Simulation summary

[PET-OMAD-S (machine-learned potential)] Pb3SnS3Se (R3m): mean atomic volume = 26 A^3/atom
[LDA] SrMg2S3 (P-3m1): hole effective mass m_h* harmonically averaged over directions = 0.456 m0
[GGA-PBEsol] InGa3Al4N8 (P3m1): lowest Γ-point phonon frequency excluding acoustic modes (imaginary reported as negative) = 56.87 cm⁻¹, mean κ_lat (T = 300 K) = 92.27 W/m·K, lattice thermal conductivity κ_⊥ (normal to c) at room temperature = 119.9 W/m·K, lattice thermal conductivity parallel to c (300 K) = 37.04 W/m·K, direction-averaged lattice contribution to the thermal conductivity at room temperature with every element isotopically pure = 96.46 W/m·K
[MACE-MPA-0 (machine-learned potential)] CdHg3ZnSTe4 (Cm): arithmetic mean of the Voigt and Reuss shear moduli = 14.87 GPa, polycrystalline Young's modulus (Hill) = 39.33 GPa, highest zone-center phonon frequency of the computed cell = 242.8 cm⁻¹, ΔE_mix vs. Cm Cd4ZnSTe4 and Cm Hg4ZnSTe4 = -10.21 meV per atom, ν_H = 0.322, polycrystalline longitudinal sound velocity = 2.926 km s⁻¹
[r²SCAN] NbRh3Cd2 (P4/mmm): density = 10.67 g/cm³, average distance from each atom to its closest neighbor = 2.720 Å, lattice parameter along the a axis = 3.224 Å, c lattice constant = 9.379 Å, mean bond length between the Cd site and its 8 nearest neighbours = 2.808 Å
[HSE] L10 PdCu (P4/mmm) (remark: doubtful): N(E) within ~0.4 eV of E_F = 0.383 states/eV per atom
[r²SCAN+D4] SrZnO2 (R-3m), +2% biaxial strain in the (10-10) plane, other dimensions held: lowest Γ-point phonon frequency excluding acoustic modes (imaginary reported as negative) = 114.3 cm⁻¹, average ε_∞ = 3.159, mean long-wavelength refractive index = 1.777
[rVV10] Ta2AgBr12 (P-1): incompressibility = 19 GPa
[HSE] Sc2Se3 (Fddd): calculated band gap = 1.3 eV; vs measured: band gap 2.13 eV
[r²SCAN] In3Al2GaSb6 (C2/m) (remark: without LO-TO splitting): highest phonon wavenumber at q = 0 (without LO–TO splitting) = 210 cm⁻¹
[HSE] Li5VO5 (C2/m), with the lattice vectors of Li5NbO5: average distance from each atom to its closest neighbor = 1.933 Å, mean bond length between the V site and its 6 nearest neighbours = 1.907 Å
[MACE-MPA-0 (machine-learned potential)] scheelite SrWO4 (I41/a), -0.75% axial strain in the [110] direction: mean atomic volume = 15 A^3/atom
[GGA-PBEsol] BeB2C2 (Pnnm): lowest Γ-point phonon frequency excluding acoustic modes (imaginary reported as negative) = -193.9 cm⁻¹
[r²SCAN] BaFeO3 (Pm-3m), -1.5% equibiaxial strain in (001): lowest Γ-point phonon frequency excluding acoustic modes (imaginary reported as negative) = -121.6 cm⁻¹
[PET-OMat-S (machine-learned potential)] Zr3TiPd2 (Amm2): polycrystalline shear wave velocity = 2.237 km s⁻¹, Debye characteristic temperature from elastic data = 279.7 K
[MACE-MPA-0 (machine-learned potential)] ZrIr2Zn (P4/mmm) (remark: without LO-TO splitting): highest phonon wavenumber at q = 0 (without LO–TO splitting) = 234 cm⁻¹